distorted cubic TaN(100) without adsorbates, surface Ta atom (bonded to 5 N, and to Cl of the adsorbate; 0.6 Å below the adsorbate-free surface's top heavy atom; one of 3 alike) beside reacted SiHCl3 (split into Cl2HSi (on Ta) and Cl (on Ta)), coverage 0.65 per nm² | r²SCAN+rVV10 (remark: the thin slab distorts; the surface is metastable, as it has a lower form; other products may be lower) | d_min(Ta–N) 2.17 Å | maximum bond distance r_max(Ta–N) 2.29 Å | tantalum–chlorine bond distance to the adsorbate 2.68 Å
a-InGaZnO (In:Ga:Zn = 3:1:2), Zn atom (bonded to 4 O; 2.42 Å from the defect) at interstitial H (charge -1; as a hydroxyl; nearest metals Zn at 2.4 Å, Zn at 2.4 Å, Zn at 2.5 Å, In at 2.8 Å and In at 2.9 Å) | r2SCAN (remark: not checked against measurements; a learned potential made the glass; metals trap two of the electrons, and in HSE06 such forms are almost never as stable as charge +1; without the cell's charged background, about 0.2 eV higher per unit of positive charge; with the core hole its sign may differ) | initial-state Zn 1s core-level shift (CLS) from the mean Zn binding energy in the defect-free film -0.24 eV | change in the atom's initial-state Zn 1s binding energy on introducing the defect -0.15 eV
Al3Sc (space group Pm-3m), free-standing 0.94 nm thick (111) film, 4 atomic layers | RPBE on rescaled r²SCAN geometries (remark: not checked against measurements) | per-atom excess energy E_exc vs. bulk (0 K) 0.262 eV atom⁻¹ | surface excess energy based on nominal area at 0 K 1.13 J/m²
rhombohedral Sb2Te3 (space group R-3m), phosphorus interstitial defect (P_i) | HSE06 | nearest-neighbour distance dNN of P (neighbour: Te), charge -1 2.41 Å
oxygen vacancy complexed with NH in the vicinity of the SiO2/InGaZnO4 interface (both amorphous, model 2), 6.6 Å into the amorphous InGaZnO4 from interface 1 | TASK (remark: one site in one model; one charge is only metastable; the glass itself may hold the carrier; the passivant doesn't stay bonded at the defect; the same calculation in HSE06 missed its lab check) | (+2/+1) charge transition level above the a-InGaZnO4 VBM -0.40 eV
atomic H adsorbed on Ni/Si-terminated NiSi(111) precovered with 1.3 (Cp) per nm², 1.54 nm² cell | RPBE//rev-vdW-DF2 (remark: the same calculation in rev-vdW-DF2 missed its lab check on clean surfaces) | energy of formation from H2(g) -0.62 eV
Rh (space group Fm-3m), Br at a vacancy trap site, vacancies in equilibrium, under 1 bar of Br2, if no compound forms | r²SCAN+rVV10 on rescaled r²SCAN geometries (remark: not checked against measurements) | log₁₀ solubility of Br (Br/host atomic ratio) at 100 °C -41.4 | log₁₀ solubility of Br (Br/host atomic ratio) at 400 °C -24.5 | log₁₀ solubility of Br (Br/host atomic ratio) at 800 °C -16.6
a-InGaZnO (In:Ga:Zn = 4:1:1), O atom (bonded to 2 In and 2 Zn; to 2 In, 1 Ga and 1 Zn without the defect; 2.80 Å from the defect) at an O vacancy holding one H (charge -1; as H on metal; the missing O was bonded to 2 In, 1 Ga and 1 Zn; nearest metals Zn at 1.8 Å, In at 1.8 Å, Zn at 2.5 Å, In at 2.7 Å and In at 3.5 Å) | r2SCAN (remark: not checked against measurements; a learned potential made the glass; it may ionize in a larger cell; metals trap two of the electrons, and in HSE06 such forms are almost never as stable as charge +1; without the cell's charged background, about 0.2 eV higher per unit of positive charge; with the core hole its sign may differ) | initial-state O 1s core-level shift (CLS) from the mean O binding energy in the defect-free film -0.42 eV | change in the atom's initial-state O 1s binding energy on introducing the defect -0.35 eV
cleavage of free GaCl2(OH)⁺ into GaCl(OH) and Cl with the charge retained on the Cl fragment | ωB97M-V//ωB97X-D3(BJ) (remark: not checked against measurements) | dissociation energy (T = 0 K) 5.99 eV
aqueous half-reaction [MoOF(OH)3]⁻ + H2O + e⁻ ⇌ [MoF(OH)5]²⁻ | r²SCAN-D4/SMD//B3LYP-D4 with 12 explicit outer waters (remark: the method's mean absolute error on like measurements is 0.30 V) | E⁰ vs. standard hydrogen electrode -1.01 V
amorphous In-Ga-Zn oxide (In:Ga:Zn = 1:3:2), O atom (neighbours Ga at 1.83 Å (which has 3 O), Zn at 1.89 Å (4 O), Zn at 2.08 Å (4 O); 2.8 Å from the defect) at an O vacancy holding two H (charge 0; as two H on metals; the missing O was bonded to 2 Ga and 1 Zn; nearest metals Ga at 1.7 Å, Zn at 2.0 Å, Ga at 2.0 Å, Ga at 3.1 Å and In at 3.4 Å) | LAK ΔSCF on r²SCAN geometries (remark: not checked against measurements; a learned potential made the glass) | core-electron binding energy shift ΔCEBE of O 1s from the O mean in the defect-free film -0.26 eV
anatase TiO2 with 1 Be for Ti and 1 W for Ti in 8 formula units, lowest arrangement found, stress-free, space group P1 | PBEsol (remark: not checked against measurements) | lowest zone-center optical phonon frequency of the 24-atom cell without LO-TO splitting 62 cm⁻¹ | maximum zone-center optical frequency ω_max for the 24-atom cell excluding LO-TO splitting 908 cm⁻¹